DFT results

We ran DFT (r2SCAN) on NiCuZn2 (Pmmm) and found that its volume is 12 Å³ per atom.